Relaxed structures from a DFT study of the reaction N-SiH2(NEt2)* + N2H4 → N-SiH2(NHNH2)* + HNEt2 (co-reactant's ligand exchange; following N-H* + SiH2(NEt2)2 → N-SiH2(NEt2)* + HNEt2; the grafted Si is bonded to one NH of the surface) on β-Si3N4(0001) with 6.0 NH2 and 6.0 NH per nm²

They can include metastable forms, forms that only their symmetry keeps from distorting, and reference structures, such as a clean host or a free molecule. Many lattices were held, and may come from another functional. Learned potentials proposed many of the starting structures, and made any amorphous part.

A slab (4 C, 60 H, 72 N and 46 Si atoms), relaxed in r2SCAN+rVV10 with the first 60 atoms held:
182
Lattice="13.1581 0 0 -6.5791 11.3953 0 0 0 27.5" pbc="T T F"
H 10.907 0.976 6
H 6.859 1.361 6
H 1.971 1.461 6
H 4.328 4.775 6
H 0.28 5.159 6
H 8.55 5.26 6
H -2.251 8.573 6
H 6.859 8.958 6
H 1.971 9.058 6
H 4.546 1.866 6.36
H -0.657 2.727 6.36
H 9.268 3.005 6.359
H -2.033 5.664 6.36
H 5.922 6.525 6.36
H 2.69 6.803 6.359
H 4.546 9.463 6.36
H -0.657 10.323 6.36
H -3.89 10.602 6.359
N 8.772 0 7.197
Si 10.487 0.212 7.197
Si 7.731 1.378 7.197
Si 1.52 2.207 7.197
N -0.203 2.392 7.197
N 4.609 2.426 7.197
N 8.752 2.779 7.197
N 2.193 3.798 7.197
Si 3.908 4.011 7.197
Si 1.152 5.177 7.197
Si 8.099 6.006 7.197
N -1.97 6.225 7.197
N 6.376 6.19 7.197
N 2.173 6.577 7.197
N -4.386 7.597 7.197
Si -2.672 7.809 7.197
Si 7.731 8.975 7.197
Si 1.52 9.804 7.197
N -0.203 9.989 7.197
N 4.609 10.023 7.197
N -4.406 10.375 7.197
N 4.386 0 8.649
N 10.985 1.02 8.649
N 1.97 1.372 8.649
N 6.782 1.406 8.649
Si 5.059 1.591 8.649
Si -1.152 2.42 8.649
Si 9.251 3.586 8.649
N -2.193 3.798 8.649
N 4.406 4.818 8.649
N 0.203 5.205 8.649
N 8.549 5.171 8.649
Si -1.52 5.39 8.649
Si 5.427 6.218 8.649
Si 2.672 7.384 8.649
N 4.386 7.597 8.649
N -2.173 8.617 8.649
N 1.97 8.969 8.649
N 6.782 9.003 8.649
Si 5.059 9.188 8.649
Si -1.152 10.017 8.649
Si -3.908 11.183 8.649
Si 10.492 0.201 10.102
Si 7.738 1.389 10.101
Si 1.505 2.208 10.102
N -0.219 2.392 10.094
N 4.616 2.414 10.095
N 8.761 2.791 10.094
N 2.192 3.799 10.133
Si 3.913 3.998 10.101
Si 1.159 5.19 10.101
Si 8.085 6.006 10.102
N -1.962 6.212 10.094
N 6.36 6.19 10.095
N 2.182 6.59 10.095
N -4.386 7.597 10.13
Si -2.665 7.797 10.1
Si 7.738 8.987 10.101
Si 1.505 9.802 10.104
N -0.22 9.989 10.094
N 4.616 10.009 10.095
N -4.4 10.39 10.094
N 2.193 11.393 10.131
N 4.383 0.002 11.644
N 10.992 1.001 11.556
N 1.951 1.376 11.556
N 6.794 1.423 11.554
Si 5.075 1.587 11.556
Si -1.163 2.407 11.556
Si 9.247 3.601 11.555
N -2.192 3.798 11.645
N 4.412 4.8 11.557
N 0.216 5.224 11.556
N 8.53 5.173 11.555
Si -1.505 5.385 11.555
Si 5.418 6.205 11.556
Si 2.669 7.4 11.555
N 4.387 7.597 11.649
N -2.169 8.601 11.553
N 1.944 8.968 11.564
N 6.795 9.016 11.554
Si 5.076 9.184 11.554
Si -1.166 10.008 11.553
Si -3.914 11.199 11.555
N -0.157 2.422 12.937
N 4.567 2.448 12.941
N 8.756 2.727 12.938
N -2.022 6.249 12.935
N 6.42 6.218 12.939
N 2.195 6.511 12.945
N -0.164 10.032 12.933
N 4.564 10.052 12.935
N -4.406 10.322 12.937
Si 10.476 0.23 13.021
Si 7.724 1.367 13.017
Si 1.536 2.206 13.02
Si 3.9 4.018 13.017
Si 1.145 5.155 13.017
Si 8.116 6.006 13.018
Si -2.686 7.822 13.013
Si 7.723 8.96 13.017
Si 1.528 9.819 13.023
N 8.772 0.004 13.167
N 2.195 3.796 13.181
N 8.769 7.596 13.178
H 4.147 1.814 13.623
H 9.516 2.673 13.618
H -0.497 3.1 13.621
H -2.448 5.616 13.615
H 2.993 6.389 13.575
H 6.086 6.906 13.616
H 4.195 9.413 13.636
H -3.647 10.274 13.619
H -0.506 10.706 13.619
H 1.895 7.94 14.265
N 10.913 1.128 14.427
N 6.735 1.293 14.432
N 2.101 1.374 14.426
N 4.332 4.933 14.422
N 0.137 5.091 14.416
N 8.679 5.176 14.425
N -2.234 8.724 14.415
N 1.999 8.945 14.432
N 6.723 8.885 14.425
H 5.313 5.149 14.548
H -0.541 5.834 14.53
H -1.248 8.925 14.525
H 1.79 0.42 14.556
H 11.893 1.342 14.557
H 6.073 2.044 14.577
H 8.38 4.219 14.553
H 6.085 9.652 14.59
H 10.484 0.808 15.286
H 7.258 1.089 15.274
H 2.029 1.906 15.284
H 3.912 4.6 15.28
H 0.63 4.905 15.279
H 8.61 5.707 15.283
H -2.64 8.382 15.278
H 7.226 8.644 15.269
Si 2.256 9.423 16.056
H 2.323 10.901 16.121
H 2.296 6.602 16.298
H 3.528 8.836 16.548
H -0.095 7.294 16.574
H -0.975 9.488 16.678
H 0.117 10.844 16.89
N 1.017 8.981 17.195
C 1.821 6.614 17.285
C 0.644 7.574 17.349
C -0.149 9.865 17.302
H 1.475 5.598 17.499
H 2.585 6.876 18.021
H 0.14 7.443 18.314
C -0.651 10.053 18.729
H -1.521 10.714 18.736
H 2.311 10.019 18.821
H 4.435 8.779 19.053
H -0.955 9.107 19.184
N 3.169 10.281 19.307
H 0.122 10.499 19.361
N 3.839 9.109 19.803
H 3.172 8.364 19.995
H 2.921 10.842 20.114

A slab (4 C, 60 H, 72 N and 46 Si atoms), relaxed in r2SCAN+rVV10 with the first 60 atoms held:
182
Lattice="13.1581 0 0 -6.5791 11.3953 0 0 0 27.5" pbc="T T F"
H 10.907 0.976 6
H 6.859 1.361 6
H 1.971 1.461 6
H 4.328 4.775 6
H 0.28 5.159 6
H 8.55 5.26 6
H -2.251 8.573 6
H 6.859 8.958 6
H 1.971 9.058 6
H 4.546 1.866 6.36
H -0.657 2.727 6.36
H 9.268 3.005 6.359
H -2.033 5.664 6.36
H 5.922 6.525 6.36
H 2.69 6.803 6.359
H 4.546 9.463 6.36
H -0.657 10.323 6.36
H -3.89 10.602 6.359
N 8.772 0 7.197
Si 10.487 0.212 7.197
Si 7.731 1.378 7.197
Si 1.52 2.207 7.197
N -0.203 2.392 7.197
N 4.609 2.426 7.197
N 8.752 2.779 7.197
N 2.193 3.798 7.197
Si 3.908 4.011 7.197
Si 1.152 5.177 7.197
Si 8.099 6.006 7.197
N -1.97 6.225 7.197
N 6.376 6.19 7.197
N 2.173 6.577 7.197
N -4.386 7.597 7.197
Si -2.672 7.809 7.197
Si 7.731 8.975 7.197
Si 1.52 9.804 7.197
N -0.203 9.989 7.197
N 4.609 10.023 7.197
N -4.406 10.375 7.197
N 4.386 0 8.649
N 10.985 1.02 8.649
N 1.97 1.372 8.649
N 6.782 1.406 8.649
Si 5.059 1.591 8.649
Si -1.152 2.42 8.649
Si 9.251 3.586 8.649
N -2.193 3.798 8.649
N 4.406 4.818 8.649
N 0.203 5.205 8.649
N 8.549 5.171 8.649
Si -1.52 5.39 8.649
Si 5.427 6.218 8.649
Si 2.672 7.384 8.649
N 4.386 7.597 8.649
N -2.173 8.617 8.649
N 1.97 8.969 8.649
N 6.782 9.003 8.649
Si 5.059 9.188 8.649
Si -1.152 10.017 8.649
Si -3.908 11.183 8.649
Si 10.492 0.201 10.102
Si 7.738 1.389 10.102
Si 1.505 2.208 10.102
N -0.219 2.392 10.095
N 4.618 2.414 10.095
N 8.759 2.791 10.094
N 2.192 3.799 10.133
Si 3.913 3.998 10.101
Si 1.159 5.19 10.102
Si 8.086 6.006 10.101
N -1.962 6.211 10.094
N 6.361 6.189 10.094
N 2.182 6.591 10.096
N -4.386 7.597 10.13
Si -2.665 7.797 10.1
Si 7.739 8.987 10.101
Si 1.505 9.803 10.103
N -0.219 9.989 10.093
N 4.617 10.01 10.096
N -4.4 10.39 10.095
N 2.192 11.394 10.133
N 4.383 0.003 11.645
N 10.987 1.005 11.555
N 1.95 1.377 11.556
N 6.795 1.421 11.556
Si 5.077 1.588 11.557
Si -1.164 2.408 11.555
Si 9.245 3.599 11.556
N -2.194 3.798 11.646
N 4.411 4.802 11.555
N 0.215 5.22 11.557
N 8.533 5.173 11.553
Si -1.506 5.384 11.555
Si 5.418 6.206 11.554
Si 2.67 7.402 11.556
N -2.169 8.602 11.551
N 1.949 8.971 11.561
N 6.796 9.015 11.555
Si 5.077 9.186 11.557
Si -1.166 10.009 11.551
Si -3.913 11.2 11.556
N 4.389 7.597 11.653
N -0.159 2.424 12.937
N 4.564 2.453 12.94
N 8.752 2.725 12.939
N -2.021 6.249 12.934
N 6.424 6.214 12.936
N 2.187 6.513 12.938
N -0.16 10.031 12.927
N 4.571 10.06 12.934
N -4.404 10.325 12.94
Si 10.478 0.234 13.022
Si 7.722 1.363 13.023
Si 1.535 2.209 13.019
Si 3.898 4.023 13.016
Si 1.142 5.157 13.018
Si 8.121 6.006 13.015
Si -2.684 7.823 13.011
Si 7.725 8.963 13.018
Si 1.532 9.816 13.022
N 8.775 0 13.184
N 2.194 3.798 13.183
N -4.388 7.597 13.175
H 4.149 1.819 13.624
H 9.51 2.675 13.622
H -0.501 3.099 13.622
H -2.443 5.618 13.616
H 2.963 6.429 13.598
H 6.098 6.913 13.603
H -3.645 10.275 13.622
H -0.503 10.705 13.612
H 4.271 9.446 13.686
H 1.731 7.936 14.307
N 10.908 1.141 14.426
N 6.723 1.285 14.427
N 2.095 1.379 14.427
N 4.343 4.935 14.423
N 0.143 5.103 14.426
N 8.683 5.178 14.422
N -2.23 8.726 14.409
N 1.947 8.925 14.44
N 6.727 8.883 14.425
H 5.333 5.116 14.54
H -0.533 5.846 14.543
H -1.242 8.92 14.517
H 1.789 0.423 14.553
H 11.892 1.339 14.557
H 6.068 2.037 14.59
H 8.38 4.223 14.556
H 6.088 9.639 14.634
H 10.492 0.782 15.277
H 7.206 1.011 15.273
H 2 1.91 15.284
H 3.935 4.577 15.279
H 0.641 4.918 15.287
H 8.62 5.714 15.278
H -2.63 8.385 15.274
H 7.201 8.579 15.267
H 4.972 7.74 15.535
Si 2.357 9.371 16.031
H -0.73 10.424 16.205
H 3.797 0.382 16.272
N 4.063 9.324 16.348
H 1.96 10.767 16.357
N 4.664 8.019 16.464
H 3.962 7.343 16.768
H -0.684 8.108 16.831
H -3.19 10.15 16.794
H 1.708 8.37 16.924
H 4.423 9.917 17.085
C -2.611 11.038 17.06
C -1.121 10.73 17.183
H 5.996 0.253 17.45
H -2.249 8.248 17.642
C -1.157 8.352 17.792
H 3.574 0.038 18.003
N -0.745 9.701 18.146
H -0.973 6.341 18.57
C -0.702 7.363 18.848
H 0.382 7.418 18.977
H -1.105 9.938 19.067
H -1.17 7.579 19.814

A slab (4 C, 60 H, 72 N and 46 Si atoms), relaxed in r2SCAN+rVV10 with the first 60 atoms held:
182
Lattice="13.1581 0 0 -6.5791 11.3953 0 0 0 27.5" pbc="T T F"
H 10.907 0.976 6
H 6.859 1.361 6
H 1.971 1.461 6
H 4.328 4.775 6
H 0.28 5.159 6
H 8.55 5.26 6
H -2.251 8.573 6
H 6.859 8.958 6
H 1.971 9.058 6
H 4.546 1.866 6.36
H -0.657 2.727 6.36
H 9.269 3.005 6.359
H -2.033 5.664 6.36
H 5.922 6.525 6.36
H 2.689 6.803 6.359
H 4.546 9.463 6.36
H -0.657 10.323 6.36
H -3.89 10.602 6.359
N 8.772 0 7.197
Si 10.487 0.212 7.197
Si 7.731 1.379 7.197
Si 1.52 2.207 7.197
N -0.203 2.392 7.197
N 4.609 2.426 7.197
N 8.752 2.779 7.197
N 2.193 3.798 7.197
Si 3.908 4.011 7.197
Si 1.152 5.177 7.197
Si 8.099 6.006 7.197
N -1.97 6.225 7.197
N 6.376 6.191 7.197
N 2.173 6.577 7.197
N -4.386 7.597 7.197
Si -2.672 7.809 7.197
Si 7.731 8.975 7.197
Si 1.52 9.804 7.197
N -0.203 9.989 7.197
N 4.609 10.023 7.197
N -4.406 10.375 7.197
N 4.386 0 8.649
N 10.985 1.02 8.649
N 1.97 1.372 8.649
N 6.783 1.406 8.649
Si 5.059 1.591 8.649
Si -1.152 2.42 8.649
Si 9.251 3.586 8.649
N -2.193 3.799 8.649
N 4.406 4.818 8.649
N 0.203 5.205 8.649
N 8.549 5.171 8.649
Si -1.52 5.389 8.649
Si 5.427 6.218 8.649
Si 2.672 7.384 8.649
N 4.386 7.597 8.649
N -2.173 8.617 8.649
N 1.97 8.969 8.649
N 6.782 9.003 8.649
Si 5.059 9.188 8.649
Si -1.152 10.017 8.649
Si -3.908 11.183 8.649
Si 10.492 0.201 10.101
Si 7.738 1.388 10.101
Si 1.506 2.208 10.103
N -0.219 2.394 10.096
N 4.616 2.413 10.094
N 8.759 2.791 10.092
N 2.192 3.8 10.132
Si 3.914 3.998 10.102
Si 1.159 5.19 10.102
Si 8.086 6.006 10.101
N -1.961 6.21 10.094
N 6.361 6.189 10.093
N 2.182 6.591 10.094
N -4.384 7.596 10.131
Si -2.664 7.797 10.101
Si 7.741 8.987 10.101
Si 1.504 9.803 10.104
N -0.22 9.987 10.093
N 4.619 10.012 10.094
N -4.4 10.391 10.094
N 2.193 11.393 10.129
N 4.382 0.001 11.642
N 10.989 1.003 11.554
N 1.947 1.378 11.56
N 6.794 1.417 11.552
Si 5.076 1.586 11.556
Si -1.165 2.408 11.556
Si 9.242 3.599 11.553
N 10.962 3.797 11.647
N 4.414 4.799 11.556
N 0.215 5.226 11.561
N 8.529 5.173 11.555
Si -1.508 5.383 11.554
Si 5.419 6.205 11.554
Si 2.677 7.404 11.55
N 4.394 7.6 11.642
N -2.166 8.596 11.556
N 1.946 8.969 11.562
N 6.8 9.016 11.555
Si 5.083 9.186 11.551
Si -1.168 10.007 11.552
Si -3.915 11.201 11.557
N -0.158 2.429 12.936
N 4.568 2.449 12.939
N 8.746 2.723 12.931
N -2.029 6.24 12.938
N 6.42 6.218 12.939
N 2.215 6.512 12.933
N -0.165 10.03 12.929
N 4.574 10.057 12.931
N -4.401 10.32 12.938
Si 10.477 0.23 13.019
Si 7.718 1.359 13.02
Si 1.535 2.21 13.026
Si 3.904 4.018 13.019
Si 1.16 5.165 13.011
Si 8.114 6.004 13.019
Si -2.686 7.821 13.017
Si 7.725 8.961 13.021
Si 1.526 9.815 13.023
N 2.196 3.8 13.181
N 8.769 7.594 13.183
N 2.195 11.392 13.169
H 4.169 1.818 13.635
H 9.511 2.658 13.604
H -2.485 5.607 13.599
H 3.003 6.41 13.577
H 6.081 6.9 13.619
H -3.647 10.283 13.625
H -0.503 10.718 13.604
H -0.533 3.039 13.66
H 4.247 9.42 13.652
H 1.809 7.934 14.309
N 10.885 1.131 14.431
N 6.741 1.271 14.431
N 2.09 1.374 14.432
N 4.338 4.929 14.423
N 8.68 5.165 14.422
H -0.529 5.935 14.401
N -2.225 8.711 14.422
N 1.953 8.936 14.445
N 6.724 8.892 14.43
H 1.766 0.421 14.537
H 8.363 4.212 14.549
N 0.185 5.211 14.451
H -1.237 8.901 14.529
H 6.102 2.024 14.637
H 5.318 5.137 14.556
H 6.103 9.671 14.605
H 11.854 1.313 14.663
H 10.404 0.794 15.258
H 7.236 0.939 15.252
H 1.944 1.891 15.29
H 3.911 4.602 15.28
H 0.775 5.387 15.26
H 8.609 5.688 15.286
H -2.629 8.374 15.287
H 7.218 8.632 15.273
H 10.628 3.108 15.462
H -0.372 10.281 15.813
H -0.145 3.518 15.919
H -2.015 4.575 15.926
Si 2.493 9.397 15.994
H 3.833 10.047 15.999
N 11.027 3.615 16.25
N -0.839 3.014 16.472
H 2.634 8.113 16.751
C 0.026 10.337 16.83
N 1.472 10.561 16.762
H 8.862 1.836 16.88
H -0.042 8.183 17.106
H -0.44 11.223 17.276
H -0.614 3.151 17.451
C -0.386 9.092 17.61
H 7.29 1.667 17.683
H -1.476 9.037 17.698
C 8.356 1.432 17.761
C 2.014 11.327 17.889
H 3.093 11.144 17.951
H 8.749 1.961 18.634
H 0.034 9.094 18.62
H 1.59 10.963 18.838

A slab (4 C, 60 H, 72 N and 46 Si atoms), relaxed in r2SCAN+rVV10 with the first 60 atoms held:
182
Lattice="13.1581 0 0 -6.5791 11.3953 0 0 0 27.5" pbc="T T F"
H 10.907 0.976 6
H 6.859 1.361 6
H 1.971 1.461 6
H 4.328 4.775 6
H 0.28 5.159 6
H 8.55 5.26 6
H -2.251 8.573 6
H 6.859 8.958 6
H 1.971 9.058 6
H 4.546 1.866 6.36
H -0.657 2.727 6.36
H 9.269 3.005 6.359
H -2.033 5.664 6.36
H 5.922 6.525 6.36
H 2.689 6.803 6.359
H 4.546 9.463 6.36
H -0.657 10.323 6.36
H -3.89 10.602 6.359
N 8.772 0 7.197
Si 10.487 0.212 7.197
Si 7.731 1.379 7.197
Si 1.52 2.207 7.197
N -0.203 2.392 7.197
N 4.609 2.426 7.197
N 8.752 2.779 7.197
N 2.193 3.798 7.197
Si 3.908 4.011 7.197
Si 1.152 5.177 7.197
Si 8.099 6.006 7.197
N -1.97 6.225 7.197
N 6.376 6.191 7.197
N 2.173 6.577 7.197
N -4.386 7.597 7.197
Si -2.672 7.809 7.197
Si 7.731 8.975 7.197
Si 1.52 9.804 7.197
N -0.203 9.989 7.197
N 4.609 10.023 7.197
N -4.406 10.375 7.197
N 4.386 0 8.649
N 10.985 1.02 8.649
N 1.97 1.372 8.649
N 6.783 1.406 8.649
Si 5.059 1.591 8.649
Si -1.152 2.42 8.649
Si 9.251 3.586 8.649
N -2.193 3.799 8.649
N 4.406 4.818 8.649
N 0.203 5.205 8.649
N 8.549 5.171 8.649
Si -1.52 5.389 8.649
Si 5.427 6.218 8.649
Si 2.672 7.384 8.649
N 4.386 7.597 8.649
N -2.173 8.617 8.649
N 1.97 8.969 8.649
N 6.782 9.003 8.649
Si 5.059 9.188 8.649
Si -1.152 10.017 8.649
Si -3.908 11.183 8.649
Si 10.492 0.201 10.1
Si 7.739 1.389 10.102
Si 1.506 2.208 10.101
N -0.219 2.391 10.094
N 4.619 2.414 10.095
N 8.761 2.791 10.094
N 2.192 3.799 10.131
Si 3.913 3.998 10.101
Si 1.158 5.189 10.102
Si 8.086 6.006 10.102
N -1.961 6.211 10.094
N 6.361 6.19 10.092
N 2.181 6.591 10.095
N -4.386 7.597 10.13
Si -2.665 7.797 10.101
Si 7.74 8.987 10.101
Si 1.504 9.803 10.104
N -0.22 9.987 10.094
N 4.616 10.01 10.092
N -4.398 10.39 10.094
N 2.193 11.393 10.132
Si 5.078 9.185 11.549
N 4.386 0.003 11.644
N 10.991 1.003 11.553
N 1.953 1.377 11.555
N 6.799 1.419 11.556
Si 5.08 1.588 11.557
Si -1.162 2.408 11.555
Si 9.246 3.6 11.556
N -2.193 3.797 11.645
N 4.409 4.802 11.554
N 0.215 5.222 11.557
N 8.531 5.174 11.556
Si -1.507 5.385 11.556
Si 5.416 6.205 11.551
Si 2.668 7.401 11.555
N 4.387 7.598 11.649
N -2.168 8.599 11.555
N 1.944 8.97 11.564
N 6.796 9.019 11.555
Si -1.167 10.007 11.552
Si -3.91 11.2 11.555
N -0.154 2.423 12.935
N 4.575 2.455 12.94
N 8.753 2.726 12.937
N -2.025 6.247 12.937
N 6.421 6.219 12.93
N 2.19 6.513 12.942
N -0.165 10.028 12.933
N 4.559 10.055 12.926
N -4.399 10.323 12.937
Si 10.475 0.235 13.017
Si 7.722 1.367 13.025
Si 1.54 2.208 13.019
Si 3.904 4.022 13.018
Si 1.145 5.154 13.017
Si 8.115 6.005 13.02
Si -2.688 7.821 13.016
Si 7.726 8.964 13.019
Si 1.525 9.818 13.022
N 8.774 -0.001 13.183
N 2.198 3.797 13.178
N 8.766 7.597 13.176
H 4.176 1.822 13.634
H 9.504 2.688 13.629
H -0.495 3.099 13.62
H -2.449 5.617 13.62
H 2.979 6.406 13.585
H 6.087 6.911 13.598
H 4.21 9.415 13.633
H -3.642 10.28 13.621
H -0.508 10.714 13.608
H 1.797 7.927 14.297
N 10.916 1.141 14.419
N 6.742 1.278 14.437
N 2.101 1.378 14.426
N 4.33 4.934 14.427
N 0.144 5.097 14.422
N 8.664 5.18 14.436
N -2.235 8.715 14.425
N 1.955 8.927 14.442
N 6.718 8.922 14.424
H 11.898 1.346 14.545
H -0.541 5.832 14.537
H -1.245 8.883 14.545
H 6.081 9.703 14.533
H 1.789 0.425 14.561
H 6.108 2.037 14.643
H 8.34 4.228 14.554
H 5.311 5.118 14.593
H 10.497 0.794 15.272
H 7.244 0.955 15.258
H 2.032 1.914 15.281
H 3.888 4.595 15.273
H 0.638 4.911 15.285
H 8.505 5.712 15.284
H -2.655 8.373 15.28
H 7.195 8.745 15.304
H 5.613 7.325 15.56
H -0.32 10.243 15.838
Si 2.514 9.364 15.984
H 3.868 9.993 15.998
N 5.524 6.958 16.506
H 4.528 6.803 16.658
H 2.662 8.071 16.733
N 1.519 10.52 16.792
H 9.005 1.755 16.922
C 0.069 10.322 16.857
H -0.022 8.179 17.196
H -0.386 11.229 17.274
N 6.019 8 17.366
H 5.297 8.695 17.554
H 7.425 1.643 17.706
H -1.453 9.062 17.747
C -0.363 9.106 17.669
C 8.48 1.37 17.801
C 2.078 11.256 17.925
H 3.15 11.03 18.001
H 6.262 7.569 18.25
H 8.873 1.88 18.685
H 0.048 9.136 18.683
H 1.63 10.907 18.868

A slab (4 C, 60 H, 72 N and 46 Si atoms), relaxed in r2SCAN+rVV10 with the first 60 atoms held:
182
Lattice="13.1581 0 0 -6.5791 11.3953 0 0 0 27.5" pbc="T T F"
H 10.907 0.976 6
H 6.859 1.361 6
H 1.971 1.461 6
H 4.328 4.775 6
H 0.28 5.159 6
H 8.55 5.26 6
H -2.251 8.573 6
H 6.859 8.958 6
H 1.971 9.058 6
H 4.546 1.866 6.36
H -0.657 2.727 6.36
H 9.269 3.005 6.359
H -2.033 5.664 6.36
H 5.922 6.525 6.36
H 2.689 6.803 6.359
H 4.546 9.463 6.36
H -0.657 10.323 6.36
H -3.89 10.602 6.359
N 8.772 0 7.197
Si 10.487 0.212 7.197
Si 7.731 1.379 7.197
Si 1.52 2.207 7.197
N -0.203 2.392 7.197
N 4.609 2.426 7.197
N 8.752 2.779 7.197
N 2.193 3.798 7.197
Si 3.908 4.011 7.197
Si 1.152 5.177 7.197
Si 8.099 6.006 7.197
N -1.97 6.225 7.197
N 6.376 6.191 7.197
N 2.173 6.577 7.197
N -4.386 7.597 7.197
Si -2.672 7.809 7.197
Si 7.731 8.975 7.197
Si 1.52 9.804 7.197
N -0.203 9.989 7.197
N 4.609 10.023 7.197
N -4.406 10.375 7.197
N 4.386 0 8.649
N 10.985 1.02 8.649
N 1.97 1.372 8.649
N 6.783 1.406 8.649
Si 5.059 1.591 8.649
Si -1.152 2.42 8.649
Si 9.251 3.586 8.649
N -2.193 3.799 8.649
N 4.406 4.818 8.649
N 0.203 5.205 8.649
N 8.549 5.171 8.649
Si -1.52 5.389 8.649
Si 5.427 6.218 8.649
Si 2.672 7.384 8.649
N 4.386 7.597 8.649
N -2.173 8.617 8.649
N 1.97 8.969 8.649
N 6.782 9.003 8.649
Si 5.059 9.188 8.649
Si -1.152 10.017 8.649
Si -3.908 11.183 8.649
Si 10.493 0.199 10.102
Si 7.742 1.388 10.099
Si 1.504 2.209 10.1
N -0.22 2.392 10.094
N 4.617 2.416 10.09
N 8.762 2.791 10.092
N 2.192 3.8 10.131
Si 3.912 3.998 10.099
Si 1.159 5.191 10.102
Si 8.085 6.006 10.102
N -1.962 6.21 10.093
N 6.358 6.19 10.097
N 2.183 6.594 10.099
N 8.771 7.597 10.132
Si -2.666 7.796 10.1
Si 7.738 8.987 10.101
Si 1.506 9.801 10.11
N -0.218 9.983 10.089
N 4.618 10.006 10.099
N -4.402 10.389 10.09
N 2.194 11.391 10.128
N 6.799 1.424 11.547
Si 5.084 1.582 11.544
Si -1.169 10.005 11.543
Si -3.906 11.204 11.544
N 4.387 0.001 11.62
N 10.99 0.999 11.555
N 1.949 1.376 11.553
Si -1.165 2.405 11.556
Si 9.246 3.6 11.555
N -2.193 3.796 11.644
N 4.407 4.799 11.558
N 0.216 5.223 11.558
N 8.53 5.175 11.556
Si -1.506 5.383 11.554
Si 5.414 6.204 11.557
Si 2.664 7.406 11.562
N -2.169 8.596 11.552
N 1.939 8.972 11.578
N 6.798 9.02 11.561
Si 5.076 9.187 11.563
N 4.386 7.597 11.663
N -0.158 2.421 12.936
N 4.56 2.435 12.923
N 8.75 2.73 12.936
N -2.022 6.245 12.934
N 6.42 6.204 12.941
N 2.185 6.512 12.944
N -0.178 10.041 12.923
N 4.561 10.055 12.944
N -4.377 10.324 12.925
Si 10.467 0.233 13.022
Si 7.719 1.368 13.019
Si 1.534 2.202 13.018
Si 3.894 3.997 13.003
Si 1.141 5.154 13.021
Si 8.119 6.004 13.022
Si -2.683 7.819 13.015
Si 7.744 8.974 13.013
Si 1.509 9.819 13.046
N 8.767 0.001 13.169
N 2.191 3.793 13.18
N 8.768 7.596 13.181
H 4.172 1.8 13.621
H 9.506 2.674 13.621
H -0.501 3.094 13.622
H -2.436 5.612 13.62
H 2.952 6.445 13.61
H 6.069 6.848 13.645
H -3.618 10.279 13.607
H -0.523 10.728 13.594
H 4.215 9.431 13.669
N 10.899 1.149 14.42
N 6.738 1.279 14.42
N 2.096 1.371 14.426
N 0.142 5.093 14.427
N 8.674 5.179 14.432
H 1.789 7.969 14.388
N -2.227 8.711 14.42
N 6.771 8.994 14.443
H 1.799 0.412 14.545
N 4.377 4.835 14.452
H 5.383 4.945 14.539
H -1.236 8.887 14.53
N 1.89 8.976 14.497
H 11.88 1.352 14.554
H 6.101 2.028 14.645
H 8.389 4.218 14.57
H -0.525 5.843 14.552
H 6.193 9.816 14.574
H 5.177 8.018 15.063
H 7.214 0.889 15.229
H 10.477 0.795 15.271
H 1.995 1.895 15.285
H 4.004 4.372 15.275
H 0.641 4.898 15.286
H 8.629 5.715 15.289
H 4.166 6.735 15.269
H -2.631 8.368 15.283
H 7.274 8.78 15.297
N 4.433 7.642 15.655
H -0.512 10.349 15.716
Si 2.38 9.479 16.062
H 3.689 10.171 16.153
C -0.141 10.479 16.735
N 1.303 10.718 16.682
H 8.786 1.95 16.787
N 5.02 7.482 16.958
H 2.323 8.315 16.994
H 5.377 6.535 17.076
H -0.633 11.389 17.104
H -0.214 8.348 17.162
H 7.164 1.87 17.487
C 8.212 1.598 17.65
H 4.267 7.595 17.632
H -1.668 9.24 17.641
C -0.575 9.289 17.586
C 8.377 0.092 17.826
H 2.862 11.266 17.973
H 8.559 2.133 18.539
H -0.193 9.363 18.609
H 1.296 11.17 18.754
